[HSE06] ZnTe [F-43m], Gd on Zn's site: dNN(Gd–Te) at q = +1 = 2.92 Å, off-centre displacement of the Gd atom at charge +1 = 1.99 Å, dNN(Gd–Zn) at q = 0 = 2.87 Å, off-centre displacement of the Gd atom at charge 0 = 2.31 Å, dNN(Gd–Zn) at q = -1 = 2.83 Å, off-centre displacement of the Gd atom at charge -1 = 0.29 Å